When Al2RhIr (No. 225) is calculated with HISS, the volume is 13.0 Å³ per atom.

We ran BLYP+D3 on α-oxygen (O) (external pressure of 3 GPa) and found that its magnetic moment is 1.00 μB per atom.

We ran r²SCAN on Ta3Ge5As (C2) and found that its lattice constant a is 4.988 Å, its lattice constant b is 8.653 Å, its lattice constant c is 6.727 Å, its density is 11.22 g/cm³, its mean distance to the nearest neighbour is 2.640 Å and its β of the conventional cell is 90.54 °.

When K2NaF3 (No. 139) is calculated with PET-MAD-S 1.6 (machine-learned potential), the lowest optical phonon at the zone centre (negative if imaginary) is 22.05 cm⁻¹.

We ran r²SCAN on RhCdTlCl6 (No. 149) and found that its volume is 28.5 Å³ per atom.

When SnV4O2Se (No. 187) is calculated with PBEsol+DMFT, the calculated band gap is 0.00 eV.

We ran GGA-PBEsol on AuAgO2 (No. 47) (cell parameters taken from AgCuO2) and found that its mean distance to the nearest neighbour is 2.001 Å and its mean distance from the Au site to its 4 nearest neighbours is 1.964 Å.

When IrLa (No. 194) is calculated with GGA-PBEsol, the volume is 24.3 Å³ per atom.